Computed values

## O at the Σ19 (116)[1-10] symmetric tilt grain boundary in bcc Mo, Mo substitutional site, 2.0 Å off the boundary plane, 1 solute/0.61 nm²
DFT-r2SCAN results
remark: this method missed its lab check; the solute relaxes over 1 Å off that site
segregation energy from interstitial solution in bulk molybdenum (negative when the solute is bound): -1.53 eV

## amorphous InGaZnO4 of low density (4.75 g/cm³), O atom (bonded to 1 In, 1 Ga and 1 Zn; 2.58 Å from the defect) at an O vacancy holding one H (charge +1; as H on metal; the missing O was bonded to 2 In and 1 Ga; nearest metals Ga at 1.8 Å, In at 2.3 Å, In at 2.4 Å, Ga at 3.3 Å and Zn at 3.4 Å)
HSE06 on r2SCAN geometries results
remark: such values missed their lab check; a learned potential made the glass
C_Q(¹⁷O): 5.47 MHz

## Si (Fd-3m), ordered substitutional alloy with Ge occupying 1/32 of the Si sites, Si31Ge (I-43m), uncharged cell, pure shear stress on (111) along [11-2], other stresses zero
HSE06 on r2SCAN geometries results
remark: on a coarse k-mesh that may miss the band edges
energy gap Eg at the strain where the r2SCAN stress is largest (top of the filled states to bottom of the empty states, vanishing if the solute adds free electrons or holes): 0.00 eV

## α-cristobalite SiO2(101) with 4.9 single silanols per nm², C atom (in C4H10Al; bonded to 3 H and C; 1.5 Å above the adsorbate-free surface's top heavy atom) of the adsorbed product of the step O-H* + AlEt3 → O-AlEt2* + C2H6, coverage 0.61 per nm²
PBEsol ΔSCF on r2SCAN+rVV10 geometries results
remark: not checked against measurements; the product may have lower forms
C 1s core-level shift with respect to C bound to 3 H and one C in gas-phase triethylaluminum: -0.91 eV

## aqueous [MoO2(O2)(OH)]⁻, roughly trigonal bipyramidal, singlet, ligand bound by 2 O; ligand, in any protonation state: peroxide
ωB97M-V/SMD//B3LYP-D4 with no outer waters results
lowest Wiberg bond order from Mo to the ligand's O: 0.58
highest Wiberg bond order from Mo to the ligand's O: 0.71
min. WBI(Mo=O): 1.58
largest Mo=O Wiberg bond index: 1.59
Wiberg bond index (WBI) between Mo and the hydroxo ligand: 0.73

## the gas-phase dissociation Ir(allyl)(CO)2⁺ → Ir(allyl)(CO) + CO⁺
ωB97M-V//ωB97X-D3(BJ) results
remark: not checked against measurements
E_diss at 0 K: 8.82 eV

## SnO(OH)2⁻(g) → Sn(OH)2⁻(g) + O(g)
ωB97M-V//ωB97X-D3(BJ) results
remark: not checked against measurements
E_diss at 0 K: 3.98 eV

## vapor-phase oxidative addition (OA) step Ni(PF3)3 + SiH4 → NiH(SiH3)(PF3)3
transition-state theory with Eckart tunneling on r2SCAN-D4//ωB97X-D3(BJ) results
remark: the same calculation in ωB97M-V missed its lab check on rates; part of the path wasn't followed, so the barrier may be higher; needs a change of spin, so may be far slower; may be far slower at low pressure; a path in another spin may be far faster
log₁₀ k∞ at 100 °C (triplet PES, k∞ in cm³ molec⁻¹ s⁻¹): -35.0
log₁₀ k∞ at 200 °C (triplet PES, k∞ in cm³ molec⁻¹ s⁻¹): -30.1
log₁₀ k∞ at 300 °C (triplet PES, k∞ in cm³ molec⁻¹ s⁻¹): -27.0
log₁₀ k∞ at 400 °C (triplet PES, k∞ in cm³ molec⁻¹ s⁻¹): -24.7

## B1 MgO, V_{Mg}–V_{O} center, charge +1, spin 1/2, about C4v symmetry, nucleus: O with 5 Mg at 2.02 to 2.06 Å, 3.07 Å from the atom with the most spin, mean of 4 alike
PBEsol on HSE06 geometries results
isotropic ¹⁷O hyperfine constant A_iso: -1.28 MHz
¹⁷O dipolar hyperfine coupling T (A∥ = a_iso + 2T): -6.35 MHz
¹⁷O quadrupole coupling constant: -0.97 MHz
spin-up minus spin-down electron count in the atom's Voronoi cell: 0.041 electrons

## surface scission of the Al–CH3CH(CH2)CH3 bond, Al(CH3CH(CH2)CH3)* → Al* + CH3CH(CH2)CH3*, on RhAl(110) with mixed Al/Rh termination
RPBE//rev-vdW-DF2 results
remark: this method puts whole depositions too far uphill
reaction energy with each species adsorbed separately: 1.30 eV

## gaseous ZnEt(tBu), name: (tert-butyl)(ethyl)zinc
binary-encounter-Bethe (BEB) theory on Hartree-Fock orbitals with an ωB97M-V threshold results
remark: not checked against measurements
electron-impact ionization rate constant (Maxwellian EEDF, Te = 2 eV): 5.8e-16 m³/s
electron-impact ionization rate constant (Maxwellian EEDF, Te = 3 eV): 4.1e-15 m³/s
electron-impact ionization rate constant (Maxwellian EEDF, Te = 5 eV): 2.5e-14 m³/s
electron-impact ionization rate constant (Maxwellian EEDF, Te = 10 eV): 1.3e-13 m³/s

## Si0.5Ge0.5(100)-(2×1):Cl surface with one Cl bonded to each dimer atom, recoil ejection of Cl from the surface, kick 25° from the outward normal at a random open azimuth to the Cl atom, which has 1 Cl-Ge bond to the surface and is outermost, 1.22 nm² cell at 0 K
DFT-r2SCAN results
remark: not checked against measurements
rigid dissociation energy for loss of neutral Cl (no atoms relaxed): 3.55 eV

## BH3 adsorbed on Ir(111), with a quarter layer of O in fcc hollows (2×2), coverage 0.98 per nm², intact
r2SCAN+rVV10 results
remark: at best metastable, as a reacted form is lower in r2SCAN+rVV10
deformation energy of the surface: 0.45 eV
adsorbate preparation energy: 2.78 eV
adsorbate-surface interaction energy E_int at the adsorbed geometry: -5.13 eV
ΔEc,nl on adsorption (nonlocal dispersion term): -0.22 eV
zero-point energy change upon adsorption (ΔZPE): 0.09 eV
highest harmonic wavenumber of the adsorbate: 2570 cm⁻¹

## gas-phase dissociation MoEt → Mo + C2H5
CCSD(T)//ωB97X-D3(BJ) results
remark: not checked against measurements
bond dissociation energy at 0 K: 1.86 eV

## intermediate formed when WCl5 undergoes gas-phase ligand exchange with AlI3 to yield WCl4I and AlClI2, doublet, with both the old and the new bonds
ωB97X-D3(BJ) results
r(Al–Cl) for the bond made in the reaction: 2.24 Å
bond order (Mayer) of the Al–Cl bond formed on going from reactants to products: 0.75

## GaBaGe (P6_3/mmc), at the r2SCAN equilibrium geometry
r2SCAN + spin-orbit coupling results
ρ₀λ product along a (constant mean free path approximation): 23.0 ×10⁻¹⁶ Ω m²
ρλ along the c axis at constant λ: 31.1 ×10⁻¹⁶ Ω m²
resistivity-mean free path product ρλ in the constant-λ approximation (from the orientationally averaged conductivity): 25.2 ×10⁻¹⁶ Ω m²